crystal & space group & case & theory & defect formation energy [eV] \\
\hline
LaPt2Zn2 & P4/mmm & neutral La vacancy, 30-atom cell, from the pure elements & DFT-r2SCAN & 4.41 \\
NaBaHgBi & F-43m & neutral Na-on-Hg antisite, 32-atom cell, from the pure elements & MACE-MPA-0 (machine-learned potential) & 0.42 \\